Calculated properties

CH₃NC(CH₃)O* on Co(0001)
functional: rev-vdW-DF2
remark: this method missed its lab check
ΔE_form (ref. CH₄(g), NH₃(g), H₂O(g), H₂(g)): 2.19 eV

Al(C2H5)2Cp adsorbed on Al/Cu-terminated η2-CuAl(001) (axes b < c < a)
functional: RPBE//rev-vdW-DF2
remark: the same calculation in rev-vdW-DF2 missed its lab check; an adsorbate's ring lies on the surface, and has nearly left its metal
formation energy (against Al(C2H5)2Cp(g)): 0.14 eV
formation energy relative to Al(s), CH₄(g) and H₂(g): 9.88 eV

CH₂OH adsorbed on Ru(0001) precovered with 1.3 hfac per nm², 1.59 nm² cell, hfac: hexafluoroacetylacetonate
functional: RPBE//rev-vdW-DF2
remark: the same calculation in rev-vdW-DF2 missed its lab check on clean surfaces
formation energy taking CH₄(g), H₂O(g) and H₂(g) as reference states: 1.49 eV

SiH₃SiHSiH₃ adsorbed on Si-terminated IrSi(011) (axes b < a < c) carrying 7.6 preadsorbed Si per nm², 1.57 nm² surface supercell
functional: optB88-vdW//rev-vdW-DF2
remark: the same calculation in rev-vdW-DF2 missed its lab check on clean surfaces
formation energy relative to SiH₄(g) and H₂(g): -1.09 eV

a-In₂O₃ with interstitial O, site hosting a peroxo group at defect charge 0, each O bound to two In (2.12, 2.20 Å for one and 2.17, 2.21 Å for the other), Fermi level at the bottom of the conduction band, with respect to 1/2 O₂
functional: DD-PBE0
remark: a learned potential made the glass; not checked against measurements, and a related check on crystals missed; a single hole may be bound too weakly; one site in one model; includes a lasting rearrangement of the glass
energy required to form the defect in charge state -1: 0.41 eV

Cl at an interstitial site in amorphous In-Ga oxide (In:Ga = 1:5 at. ratio), at a site where it rests at charge -1 as a chloride ion, with Cl bonded to Ga at 2.51 Å, Fermi level at the conduction band minimum, against ½Cl2
functional: HSE06 (relaxed in HSE06)
remark: a learned potential made the glass; not checked against measurements; one site in one model
energy required to form the defect in charge state -1: -1.61 eV

cyclo[CCHCHCHCH] adsorbed on Si-terminated MnP-type RhSi(011) (axes b < a < c) precovered with 15.2 Si per nm², 1.58 nm² surface supercell
functional: RPBE//rev-vdW-DF2
remark: the same calculation in rev-vdW-DF2 missed its lab check on clean surfaces
formation energy relative to CH₄(g) and H₂(g): 6.52 eV
E_ads − E_ads(clean surface), positive if weaker: -0.54 eV

interstitial O near the interface of SiO₂ on the polar faces of 4H-SiC, 2.2 Å into the 4H-SiC from interface 2, the C face, (000-1), of 4H-SiC against SiO2, bonded to 3 Si at charge +2, bonded to 1 C + 2 Si at charge -2, Fermi level at the VBM of 4H-SiC, against O2 molecules
functional: DFT-HSE06
remark: one site in one model; not checked against measurements
formation energy of the 0 charge state: -0.25 eV